DFT results

LaAuGaAl2, (100) film, about 9 Å thick ({100} on the underlying tetragonal axes), with Zn for the outermost Al
functional: HSE12s
computed band-gap energy: 0.0 eV